crystal, case, theory, remark, magnitude of the vacuum potential step across the slab [eV]
vacuum-separated HfO2 (112) slab containing 8 cation planes and constructed from the tetragonal structure (space group P42/nmc), "Miller indices referred to a 3.6 × 3.6 × 5.2 Å cell, 1 H2O adsorbed per 36 Å² surface cell on each side", r2SCAN on r2SCAN+rVV10 geometries, not checked against measurements; it may have no barrier to the lower form; sensitive to the arrangement of H; only metastable, 0.19